crystal  symmetry  measured  theory  formation energy from the elements [eV atom⁻¹]
BeTaTe  Cmcm  -  r²SCAN  -0.31
O4SnTi  P-421m  -  HSE  -2.40
MoRe3CN  P3m1  -  r²SCAN  -0.17
O5V2  Cmm2  O5V2 (Pmmn): formation enthalpy -2.31 eV/atom (298 K)  r2SCAN+U+rVV10  -2.23